First-principles data

We ran r²SCAN on AsTe [Fm3̄m] (shear strain of +3.6% between the [001] and [110] directions) and found that its DOS near EF (about ±0.2 eV) is 0.481 states/eV per atom and its ⟨vF⟩ is 15.86 10⁵ m/s.
When GeIBr2 [C2/m] (at 1 GPa) is calculated with HSE06+D3, the theoretical band gap is 3.14 eV.
When HfS₂Br₂ [C2/m] is calculated with PET-OMAD-S+D3(BJ) (machine-learned potential), the wavenumber of the lowest-lying optical phonon at the Brillouin zone centre (negative if imaginary) is 65.12 cm-1.
We ran GAM on molybdenum gallium carbide (Mo₂GaC) [R3m] and found that its mean atomic volume is 13.0 Å³ per atom.
We ran r2SCAN+rVV10 on Zr₂TiS₅Se [Cm] (remark: doubtful: it includes the strain energy of another functional's geometry) and found that its ΔEf is -1.70 eV atom⁻¹.
When Zr2HgAl [P4/mmm] is calculated with WC, the DOS near EF (about ±0.2 eV) is 0.753 states/eV per atom and the ⟨vF⟩ is 3.879 10⁵ m/s.
We ran r²SCAN on HgCd₇SeTe₇ [Pmm2] and found that its mean atomic volume is 34.6 Å³ per atom.
When CoPt5Zn4 [P4/mmm] is calculated with PBEsol, the GH is 80.37 GPa, the Hill-averaged Young's modulus is 214.0 GPa, the single-crystal elastic constant C11 is 360.8 GPa, the single-crystal elastic constant C12 is 109.2 GPa, the single-crystal elastic constant C13 is 178.1 GPa and the single-crystal elastic constant C33 is 257.3 GPa.
When cesium lithium bismuth chloride (Cs₂LiBiCl₆) [Fm3̄m] is calculated with r2SCANh, the mean atomic volume is 29.5 Å³ per atom.
We ran PBEsol on Cr4Fe2AlGa [Pmmn] and found that its theoretical band gap is 0.00 eV.
We ran OFR2 on lead tin oxide (PbSnO₃) [R3̄c] (pressure: 6 GPa) (remark: doubtful: it includes the strain energy of another functional's geometry) and found that its relative enthalpy ΔH vs. the Fd3̄m polymorph is -154.4 meV per atom.
When LuAuPd4 [F-43m] is calculated with PBEsol (remark: without LO-TO splitting), the highest Γ-point phonon frequency is 324 cm-1.